First-principles data

HSE06 gives Zr_Al-Hf_Al in wurtzite AlN in P6_3mc, hexagonal (charge -1, spin 1/2, about Cs symmetry, nucleus: Al with 4 N at 1.87 to 1.89 Å, 2.82 Å from the atom with the most spin, mean of 2 alike) (remark: the isotropic part lacks core polarization) a principal ²⁷Al hyperfine coupling of smallest magnitude of -1.63 MHz, a principal ²⁷Al hyperfine coupling of second-largest magnitude of -2.47 MHz and a ²⁷Al principal hyperfine constant Aii (largest in magnitude) of 4.99 MHz.
HSE06 gives Cl on O's site next to Si on Al's site in α-Al2O3 in R-3c (charge -1, spin 1/2, about C1 symmetry, nucleus: Al with 5 O at 1.80 to 1.99 Å and 1 Cl at 2.13 Å, 4.49 Å from the atom with the most spin) (remark: the isotropic part lacks core polarization) a principal ²⁷Al hyperfine coupling of smallest magnitude of 20.3 MHz, a principal ²⁷Al hyperfine coupling of second-largest magnitude of 20.5 MHz and a ²⁷Al principal hyperfine constant Aii (largest in magnitude) of 24.5 MHz.